Within r²SCAN, a (001)-cut slab of Ba₄PtP (approximately 10 Å thick, indexed in the unit cell of the ordered structure) is found to have an electronic DOS in a window of about ±0.2 eV centered on the Fermi energy of 0.839 states/eV per atom. Within v2-sregTM, the (0001) surface plane of Fe₃Si in No. 194 (t_film = 6.1 Å) is found to have an electronic DOS in a window of about ±0.2 eV centered on the Fermi energy of 0.834 states/eV per atom, a DOS spin polarization near EF of -26.31 % and a largest on-site spin moment of 2.227 Bohr magnetons. Within HSE12, the (010) surface plane of PtNiZn₃ in No. 15 (t_film = 13.6 Å) is found to have an electronic DOS in a window of about ±0.2 eV centered on the Fermi energy of 0.221 states/eV per atom. BaMg₃ in No. 225 was studied in N12-SX, where its electronic DOS in a window of about ±0.2 eV centered on the Fermi energy equals 0.639 states/eV per atom. Within HSEsol, the (101) surface plane of Y₅PtZn₄ in No. 123 (t_film = 13.8 Å) is found to have an electronic DOS in a window of about ±0.2 eV centered on the Fermi energy of 0.725 states/eV per atom. Within GAM, Ca₄Ag₂ZnGa in No. 166 is found to have an electronic DOS in a window of about ±0.2 eV centered on the Fermi energy of 0.586 states/eV per atom. Within optB88-vdW, the (100) surface plane of CaIrCoSi₂ in No. 119 (t_film = 5.9 Å) is found to have an electronic DOS in a window of about ±0.2 eV centered on the Fermi energy of 0.750 states/eV per atom. Within PBEsol, the (100) surface plane of MgTi₂Pt₂ in No. 127 (t_film = 11.3 Å) is found to have an electronic DOS in a window of about ±0.2 eV centered on the Fermi energy of 1.279 states/eV per atom. Within r²SCAN, the (110) surface of TiRhCoZn in F-43m (10.4 Å film) is found to have an electronic DOS in a window of about ±0.2 eV centered on the Fermi energy of 0.591 states/eV per atom. Within PBEsol, the (111) surface plane of Ti₂Rh₆B in No. 225 (t_film = 4.5 Å) is found to have an electronic DOS in a window of about ±0.2 eV centered on the Fermi energy of 1.343 states/eV per atom. Within r2SCAN+D3(BJ), YAu₂Al₂ in No. 139 is found to have an electronic DOS in a window of about ±0.2 eV centered on the Fermi energy of 0.445 states/eV per atom. Within LDA, a (001)-cut slab of MgY₂Se₃ (approximately 9 Å thick, indexed in the unit cell of the ordered structure) is found to have an electronic DOS in a window of about ±0.2 eV centered on the Fermi energy of 0.540 states/eV per atom. Within PBEsol, the (101̄0) surface plane of CaCuBi in No. 189 (t_film = 18.6 Å) is found to have an electronic DOS in a window of about ±0.2 eV centered on the Fermi energy of 0.093 states/eV per atom. Within WC, V3Rh2 in I4/mmm is found to have an electronic DOS in a window of about ±0.2 eV centered on the Fermi energy of 1.164 states/eV per atom. Within r²SCAN, the (112̄0) surface plane of Sc₂ZrN₃ in No. 164 (t_film = 9.5 Å) is found to have an electronic DOS in a window of about ±0.2 eV centered on the Fermi energy of 0.277 states/eV per atom. The (101̄0) surface plane of La₃Rh₂In₃ in No. 189 (t_film = 13.2 Å) was studied in vdW-DF-cx, where its electronic DOS in a window of about ±0.2 eV centered on the Fermi energy equals 0.675 states/eV per atom. Within PBEsol, the (100) surface plane of AuSn₅Sb₄ in No. 139 (t_film = 8.5 Å) (remark: doubtful) is found to have an electronic DOS in a window of about ±0.2 eV centered on the Fermi energy of 0.432 states/eV per atom. Within r2SCAN+SOC, the (010) surface of PtPd5GeSi2 in Amm2 (22.3 Å film) is found to have an electronic DOS in a window of about ±0.2 eV centered on the Fermi energy of 0.207 states/eV per atom. The (100) surface plane of NbWMo₃ in No. 107 (t_film = 9.5 Å) was studied in r²SCAN, where its electronic DOS in a window of about ±0.2 eV centered on the Fermi energy equals 0.888 states/eV per atom. Within LDA, the (0001) surface plane of Pd₃Cu in No. 194 (t_film = 11.1 Å) is found to have an electronic DOS in a window of about ±0.2 eV centered on the Fermi energy of 1.299 states/eV per atom. The (001) surface plane of NiAu in No. 129 (t_film = 6.9 Å) was studied in PBEsol+SOC, where its electronic DOS in a window of about ±0.2 eV centered on the Fermi energy equals 1.152 states/eV per atom, its largest on-site spin moment equals 0.566 Bohr magnetons and its maximum absolute site-resolved orbital moment m_orb equals 0.058 Bohr magnetons. The (110) surface plane of Au₂AgAl in No. 123 (t_film = 8.7 Å) was studied in AM05 (remark: doubtful), where its electronic DOS in a window of about ±0.2 eV centered on the Fermi energy equals 0.327 states/eV per atom. The (112̄0) surface plane of Sc₂N in No. 186 (t_film = 8.0 Å) was studied in r²SCAN, where its electronic DOS in a window of about ±0.2 eV centered on the Fermi energy equals 0.902 states/eV per atom. Within SG4, the (101) surface of V6Ga2C in I4/mmm (17.6 Å film) is found to have an electronic DOS in a window of about ±0.2 eV centered on the Fermi energy of 0.849 states/eV per atom. Within HSE12, YPd₃Au₄ in No. 139 is found to have an electronic DOS in a window of about ±0.2 eV centered on the Fermi energy of 0.346 states/eV per atom. Within v2-sregTM, the (110) surface of Ir2PdGa3 in P4/mmm (8.2 Å film) (remark: doubtful) is found to have an electronic DOS in a window of about ±0.2 eV centered on the Fermi energy of 0.522 states/eV per atom. A (110)-cut slab of Ag₃CuAl₂ (approximately 9 Å thick, indexed in the unit cell of the ordered structure) was studied in r²SCAN (remark: doubtful), where its electronic DOS in a window of about ±0.2 eV centered on the Fermi energy equals 0.270 states/eV per atom. The (110) surface of La5PtZn4 in P4/mmm (5.2 Å film) was studied in r²SCAN, where its electronic DOS in a window of about ±0.2 eV centered on the Fermi energy equals 1.183 states/eV per atom. Within SOGGA, NbSn2 in I4/mmm is found to have an electronic DOS in a window of about ±0.2 eV centered on the Fermi energy of 0.389 states/eV per atom and an average vF of 5.813 10⁵ m/s. The (110) surface of Mg3IrAu2 in P4/mmm (8.8 Å film) was studied in HSE06 (remark: doubtful), where its electronic DOS in a window of about ±0.2 eV centered on the Fermi energy equals 0.322 states/eV per atom. Within r²SCAN, the (100) surface plane of YNbAsO in No. 129 (t_film = 9.8 Å) is found to have an electronic DOS in a window of about ±0.2 eV centered on the Fermi energy of 0.437 states/eV per atom. A (100)-cut slab of TaRu₂Ge (approximately 8 Å thick, indexed in the ordered unit cell, with Fe on the outermost Ru sites) was studied in HSE06, where its electronic DOS in a window of about ±0.2 eV centered on the Fermi energy equals 0.415 states/eV per atom, its DOS spin polarization near EF equals -10.98 % and its largest on-site spin moment equals 2.821 Bohr magnetons.